DFT results

## AlCo₂W (space group #123)
r²SCAN results
mean atomic volume: 12.0 Å³/atom

## AlHg₂ZnSr₂ (space group #187)
PBEsol results
mean atomic volume: 26.4 Å³/atom

## Zn₃Cd₂Mg₂S₇ (space group #1), neutral Zn on the Cd site (ZnCd) (site 2 of 2), 28-atom supercell, referenced to the pure elements
MACE-MPA-0 (machine-learned potential) results
formation enthalpy: -0.28 eV

## MnSc₃Mg₂S₈ (space group #166), Mg-site Bi (BiMg), sublattice concentration 1/4
PET-OMat-S (machine-learned potential) results
ΔE_sub: 2.63 eV

## CsO₃Br (11-20) (space group #160), 6.4 Å slab
HISS+SOC results
calculated min. direct gap: 6.974 eV

## ZnMg₃O₄ (100) (space group #44), 8.7 Å slab
PBEsol+D3(BJ)+U results
remark: doubtful: it includes the strain energy of another functional's geometry
specific surface energy: 1.63 J/m2

## Ga₄Zn₂Ag₅ (space group #2), neutral Ag vacancy (VAg) (site 2 of 3), calculated in a cell of 33 atoms
r²SCAN results
average DOS within approximately ±0.4 eV of the Fermi level: 0.264 states/eV per atom

## SnLaO (100) (space group #129), 4.0 Å slab
MACE-MPA-0 (machine-learned potential) results
specific surface energy: 0.73 J/m2

## Al₃GaIn₂As₆ (space group #156), neutral interstitial As (Asᵢ), 36-atom supercell, referenced to the pure elements
HSE06 results
remark: doubtful: it includes the strain energy of another functional's geometry
formation enthalpy: 3.19 eV

## Mo₅W₃ (space group #25), Mo-site vanadium (site 3 of 5), sublattice concentration 1/20
PBEsol results
average DOS within approximately ±0.4 eV of the Fermi level: 0.560 states/eV per atom

## 4H-tin(IV) sulfide (space group #186), Sn-site Li (LiSn), sublattice concentration 1/8
MS-PBEl results
remark: doubtful: it includes the strain energy of another functional's geometry
ΔE_sub: 2.81 eV

## Pd₅Sc₄Ca (110) (space group #123), 7.0 Å slab
LDA results
remark: doubtful: it includes the strain energy of another functional's geometry
specific surface energy: 1.43 J/m2

## Zn2Ga4Se5S3 (space group Pm)
PET-MAD-S 1.6 (machine-learned potential) results
remark: doubtful: it includes the strain energy of another functional's geometry
ΔEf: -0.68 eV atom⁻¹

## CoMn₂ (space group #141)
MEAM (force field) results
remark: not the ground state
elastic stiffness coefficient c44: 67.87 GPa
ν_VRH: 0.359
longitudinal wave speed cL in a polycrystal: 5.350 km/s
polycrystalline transverse sound velocity: 2.507 km/s
elastic Debye temperature θD: 369.6 K

## GaAlMn₆ (space group #123)
PBEsol results
average DOS within approximately ±0.4 eV of the Fermi level: 1.366 states/eV per atom
spin polarization P close to the Fermi level: 16.34 %
largest atomic spin magnetic moment: 1.010 μ_B
MCA energy (positive for easy-axis anisotropy): -0.069 meV atom⁻¹
volumetric magnetocrystalline anisotropy Kmc (positive for easy axis, negative for easy plane): -0.974 MJ/m³
orbital contribution to the magnetic moment of the most magnetic element: 0.005 μ_B

## CoFeMn₃Ge₃ (space group #182)
PBEsol results
ΔEf: -0.12 eV atom⁻¹

## Cd₂Pb₄Se₅Te (space group #164), neutral Pb on the Se site (PbSe) (site 1 of 3), calculated in a cell of 36 atoms
PBEsol results
remark: doubtful
net spin magnetization integrated over the cell: 0.228 μ_B
largest atomic spin magnetic moment: 0.032 μ_B

## Au₃Rh₂NiAg₆ (space group #65)
r²SCAN results
magnetic moment per atom: 0.19 μB/atom

## BiLa₄As₂ (space group #11), As-site Pb (PbAs), sublattice concentration 1/8
SevenNet-0 (machine-learned potential) results
ΔE_sub: 2.33 eV

## OsY₄Br₄ (space group #15), Os-site Co (CoOs), sublattice concentration 1/4
PET-OMat-S (machine-learned potential) results
ΔE_sub: 1.05 eV

## Fe2Ge, (10-10) film, about 11 Å thick, with Pt for the outermost Fe
SCAN+rVV10 results
magnetic moment per atom: 1.36 μB/atom

## VMo₂WTe₈ (space group #25)
HSE06 results
average DOS within approximately ±0.4 eV of the Fermi level: 0.261 states/eV per atom
spin polarization P close to the Fermi level: -21.83 %
largest atomic spin magnetic moment: 1.669 μ_B

## SnZr₂ (space group #194)
PET-OMat-S (machine-learned potential) results
G_Hill: 49.68 GPa
E_Hill: 128.0 GPa
elastic stiffness coefficient c11: 173.6 GPa
elastic stiffness coefficient c12: 84.72 GPa
elastic stiffness coefficient c13: 46.07 GPa
elastic stiffness coefficient c33: 207.4 GPa

## Ga₂Sr₂Ge (001) (space group #12), 10.5 Å slab
PBEsol results
work function Φ: 2.74 eV